First-principles data

* Ag₃Pd₃Sn₂ [No. 25]: PBEsol N(E) within ~0.2 eV of EF 0.418 states/eV per atom
* NbSi₆TaW [No. 3]: LDA N(E) within ~0.2 eV of EF 0.297 states/eV per atom
* zinc-blende gallium bismide [No. 216]: PBEsol N(E) within ~0.2 eV of EF 0.106 states/eV per atom, modulus of rigidity (Hill average) 20.86 GPa, polycrystalline Young's modulus (Hill) 53.63 GPa, C11 60.68 GPa, C12 32.25 GPa, C44 26.97 GPa
* alpha-WB [I41/amd], -4.5% uniaxial strain along [001]: LDA N(E) within ~0.2 eV of EF 0.305 states/eV per atom
* hcp hafnium metal, (10-10) plane strained biaxially by -0.75%: PBE N(E) within ~0.2 eV of EF 0.772 states/eV per atom, ⟨vF⟩ 4.025 10⁵ m/s, energy relative to the unstrained structure 1.535 meV atom⁻¹, ⟨σ∥⟩ (tension positive) -1.598 GPa
* Co₃Ge₂SiZr₃ [No. 174]: LDA N(E) within ~0.2 eV of EF 0.747 states/eV per atom, spin polarization near EF 1.54 %
* FeInPd₆ [No. 123], with the lattice vectors of FePd₆Au: LDA N(E) within ~0.2 eV of EF 0.796 states/eV per atom, spin polarization near EF -16.43 %, max. atomic spin moment ms 3.159 μB
* Ba-122 (Ba-122), -0.8% [001] uniaxial strain: r²SCAN+SOC N(E) within ~0.2 eV of EF 0.571 states/eV per atom
* W2CoAg [Pmmm]: LAK N(E) within ~0.2 eV of EF 0.628 states/eV per atom, ⟨vF⟩ 4.165 10⁵ m/s, spin polarization near EF 17.89 %, max. atomic spin moment ms 1.783 μB
* HfSi [Cmmm]: RPBE N(E) within ~0.2 eV of EF 0.479 states/eV per atom
* rock-salt carborundum: PBE N(E) within ~0.2 eV of EF 0.154 states/eV per atom, ⟨vF⟩ 4.938 10⁵ m/s, energy per atom referenced to the R3m structure 743.4 meV atom⁻¹
* rutile WO2 [P42/mnm]: LDA N(E) within ~0.2 eV of EF 0.291 states/eV per atom
* CsCl-type ruthenium monoaluminide, +0.8% [001] uniaxial strain: r²SCAN+rVV10 N(E) within ~0.2 eV of EF 0.756 states/eV per atom, ⟨vF⟩ 5.813 10⁵ m/s, energy relative to the unstrained structure 0.670 meV atom⁻¹, uniaxial stress (tension positive) 2.032 GPa
* Ca2MnVO6 [P4/mmm]: PBE N(E) within ~0.2 eV of EF 0.212 states/eV per atom, spin polarization near EF -29.13 %, max. atomic spin moment ms 2.716 μB
* AlAuLu₂Se₅ [No. 156], pressure: 2 GPa: rev-vdW-DF2 N(E) within ~0.2 eV of EF 0.158 states/eV per atom
* MoTe₄Ti [No. 187], +1.5% shear, axes [1-100] and [11-20]: r2SCAN N(E) within ~0.2 eV of EF 0.233 states/eV per atom
* RuSiV [No. 216], with the lattice vectors of VNiSi: PBEsol N(E) within ~0.2 eV of EF 1.335 states/eV per atom, ⟨vF⟩ 2.577 10⁵ m/s
* AsClLi₂ [No. 187], pressure: 6 GPa: LDA (remark: doubtful) N(E) within ~0.2 eV of EF 0.104 states/eV per atom
* AgTa₃W₄ [No. 6], +1% [010] uniaxial strain: revPBE N(E) within ~0.2 eV of EF 0.707 states/eV per atom
* AgBSi [No. 194], pressure: 7.5 GPa: PBEsol N(E) within ~0.2 eV of EF 0.146 states/eV per atom
* TiS2 [P-3m1], -2.4% biaxial strain in the (0001) plane: LDA N(E) within ~0.2 eV of EF 0.240 states/eV per atom, ⟨vF⟩ 4.588 10⁵ m/s, energy relative to the unstrained structure 13.02 meV atom⁻¹, ⟨σ∥⟩ (tension positive) -5.124 GPa
* B₂Co₃Y [No. 191], +3% biaxial strain parallel to (0001), zero out-of-plane strain: PBE N(E) within ~0.2 eV of EF 0.588 states/eV per atom, energy relative to the unstrained structure 26.40 meV atom⁻¹, ⟨σ∥⟩ (tension positive) 12.31 GPa
* Pt6Si2Ge [P-6]: vdW-DF-cx N(E) within ~0.2 eV of EF 0.204 states/eV per atom
* MoSe₂Te₂Ti [No. 187], (0001) plane strained biaxially by +0.8%: PBE+D3(BJ) N(E) within ~0.2 eV of EF 0.455 states/eV per atom, energy relative to the unstrained structure 0.722 meV atom⁻¹, ⟨σ∥⟩ (tension positive) 1.006 GPa